Ta$_3$Nb$_2$Pt (No. 65) was studied in r2SCAN (remark: doubtful: the cell and its end members may not have kept one structure), where its energy of mixing ΔE$_{mix}$ (reference states: Nb$_5$Pt and Ta$_5$Pt, both in space group Cmmm) equals -22.64 meV per atom.